DFT results

Calculations on the (110) surface of HfZrAuAg (P4mm, No. 99) (4.9 Å thick layer) with r2SCAN yield a mean nearest-neighbor separation of 2.794 angstrom, a separation of the film's two opposite outermost atomic planes of 2.847 angstrom and a minimum nearest-neighbour distance of 2.714 angstrom.
Calculations on the (11-20) surface of PbSnPo<sub>2</sub> (R-3m, No. 166) (4.6 Å thick layer) with r2SCAN yield a mean nearest-neighbor separation of 3.058 angstrom, a separation of the film's two opposite outermost atomic planes of 2.541 angstrom and a minimum nearest-neighbour distance of 3.033 angstrom.
With PBEsol, we obtain for a (001) film of ZnInGa (about 12 Å thick (on the ordered crystal's own axes), with Cd for the outermost Ga) a mean nearest-neighbor separation of 2.665 angstrom, a separation of the outermost nuclei along the surface normal of 11.09 angstrom and a distance from a substituted site to the nearest host atom in the film of 2.702 angstrom.
With PBEsol, we obtain for the (010) surface of SrSnS2 (Pmn21) (11.8 Å film) a mean nearest-neighbor separation of 2.813 angstrom, a separation of the film's two opposite outermost atomic planes of 8.807 angstrom and a minimum nearest-neighbour distance of 2.767 angstrom.
Calculations on the (100) surface of AuCu<sub>5</sub> (Cmmm, No. 65) (9.2 Å thick layer) with r2SCAN yield a mean nearest-neighbor separation of 2.512 angstrom, a separation of the film's two opposite outermost atomic planes of 7.529 angstrom and a minimum nearest-neighbour distance of 2.460 angstrom.
Calculations on the (100) surface of Nb<sub>2</sub>Co<sub>2</sub>In (P4/mbm, No. 127) (7.0 Å thick layer) with r2SCAN yield a mean nearest-neighbor separation of 2.481 angstrom, a separation of the film's two opposite outermost atomic planes of 5.358 angstrom and a minimum nearest-neighbour distance of 2.394 angstrom.
Calculations on the (001) surface of Pd<sub>8</sub>CuGe<sub>2</sub> (Immm, No. 71) (5.7 Å thick layer) with r2SCAN yield a mean nearest-neighbor separation of 2.550 angstrom, a separation of the film's two opposite outermost atomic planes of 3.952 angstrom and a minimum nearest-neighbour distance of 2.475 angstrom.
With PBEsol, we obtain for a (110) thin film of Ta<sub>5</sub>Nb<sub>4</sub>Pt (film thickness ~9 Å, {110}-oriented with respect to the parent cubic axes, Hf in place of the outermost Nb) a mean nearest-neighbor separation of 2.737 angstrom, a separation of the outermost nuclei along the surface normal of 7.331 angstrom and a distance from a substituted site to the nearest host atom in the film of 2.794 angstrom.
With r2SCAN, we obtain for the (11-20) surface of Sc<sub>4</sub>InGeC<sub>2</sub> (P-6m2, No. 187) (6.6 Å thick layer) a mean nearest-neighbor separation of 2.302 angstrom, a separation of the film's two opposite outermost atomic planes of 4.834 angstrom and a minimum nearest-neighbour distance of 2.117 angstrom.
Calculations on the (311) surface of L12 Ag<sub>3</sub>In (7.5 Å thick layer) with r2SCAN yield a mean nearest-neighbor separation of 2.823 angstrom, a separation of the film's two opposite outermost atomic planes of 6.196 angstrom and a minimum nearest-neighbour distance of 2.792 angstrom.
Calculations on the (11-20) surface of FePt2Au (R-3m) (4.1 Å film) with r2SCAN yield a mean nearest-neighbor separation of 2.593 angstrom, a separation of the film's two opposite outermost atomic planes of 2.885 angstrom and a minimum nearest-neighbour distance of 2.339 angstrom.
With r2SCAN, we obtain for the (100) surface of FeIrB (Fdd2, No. 43) (8.4 Å thick layer) a mean nearest-neighbor separation of 2.103 angstrom, a separation of the film's two opposite outermost atomic planes of 7.268 angstrom and a minimum nearest-neighbour distance of 2.002 angstrom.
Calculations on the (11-20) surface of SrIrGaO<sub>6</sub> (P312, No. 149) (7.7 Å thick layer) with r2SCAN yield a mean nearest-neighbor separation of 1.892 angstrom, a separation of the film's two opposite outermost atomic planes of 8.068 angstrom and a minimum nearest-neighbour distance of 1.686 angstrom.
With r2SCAN, we obtain for the (100) surface of La<sub>2</sub>Zn<sub>2</sub>In (P4/mbm, No. 127) (14.4 Å thick layer) a mean nearest-neighbor separation of 2.854 angstrom, a separation of the film's two opposite outermost atomic planes of 13.00 angstrom and a minimum nearest-neighbour distance of 2.563 angstrom.
Calculations on the (11-20) surface of CdIn<sub>4</sub>As<sub>4</sub>Se (R3m, No. 160) (4.3 Å thick layer) with HSE06 yield a mean nearest-neighbor separation of 2.578 angstrom, a separation of the film's two opposite outermost atomic planes of 2.772 angstrom and a minimum nearest-neighbour distance of 2.577 angstrom.
With PBEsol, we obtain for the (110) surface of ZrTi<sub>2</sub>Fe<sub>3</sub> (P4/mmm, No. 123) (4.2 Å thick layer) a mean nearest-neighbor separation of 2.367 angstrom, a separation of the film's two opposite outermost atomic planes of 2.500 angstrom and a minimum nearest-neighbour distance of 2.319 angstrom.
Calculations on the (11-20) surface of AuGa (P63/mmc) (3.8 Å film) with r2SCAN yield a mean nearest-neighbor separation of 2.707 angstrom, a separation of the film's two opposite outermost atomic planes of 3.126 angstrom and a minimum nearest-neighbour distance of 2.707 angstrom.
Calculations on a sheet of NbTe5 (Cmcm) (2 layers) with r2SCAN+D3(BJ) yield a mean nearest-neighbor separation of 2.821 angstrom, a separation of the outermost nuclei along the surface normal of 12.10 angstrom and an average interlayer distance d of 7.214 angstrom.
With r2SCAN, we obtain for the (110) surface of LaPt<sub>2</sub>SnP (P4/nmm, No. 129) (8.9 Å thick layer) a mean nearest-neighbor separation of 2.630 angstrom, a separation of the film's two opposite outermost atomic planes of 7.660 angstrom and a minimum nearest-neighbour distance of 2.340 angstrom.
With r2SCAN, we obtain for the (10-10) surface of MgScPt (P-62m, No. 189) (12.3 Å thick layer) a mean nearest-neighbor separation of 2.682 angstrom, a separation of the film's two opposite outermost atomic planes of 10.61 angstrom and a minimum nearest-neighbour distance of 2.590 angstrom.
With r2SCAN, we obtain for the (110) surface of Sr<sub>2</sub>Sn<sub>2</sub>Bi (Cmmm, No. 65) (4.4 Å thick layer) a mean nearest-neighbor separation of 3.150 angstrom, a separation of the film's two opposite outermost atomic planes of 2.240 angstrom and a minimum nearest-neighbour distance of 2.845 angstrom.
Calculations on the (010) surface of Ag2GaS3 (Cc) (6.0 Å film) with r2SCAN yield a mean nearest-neighbor separation of 2.306 angstrom, a separation of the film's two opposite outermost atomic planes of 4.555 angstrom and a minimum nearest-neighbour distance of 2.202 angstrom.
Calculations on a (11-20) film of Ba2PdGe (about 9 Å thick (on the ordered crystal's own axes), with Pt for the outermost Pd) with PBEsol yield a mean nearest-neighbor separation of 2.825 angstrom, a separation of the outermost nuclei along the surface normal of 6.877 angstrom and a distance from a substituted site to the nearest host atom in the film of 2.492 angstrom.
Calculations on the (10-11) surface of Pd<sub>2</sub>CuSn<sub>4</sub> (R-3m, No. 166) (3.7 Å thick layer) with r2SCAN yield a mean nearest-neighbor separation of 2.648 angstrom, a separation of the film's two opposite outermost atomic planes of 1.679 angstrom and a minimum nearest-neighbour distance of 2.620 angstrom.